First-principles data

At the r2SCAN level, V5SeS3 (Cm) shows an electronic density of states near the Fermi level (within about 0.4 eV) of 0.618 states/eV per atom and a ΔE_mix vs. I4/m V5Se4 and I4/m V5S4 of 4.225 meV atom⁻¹.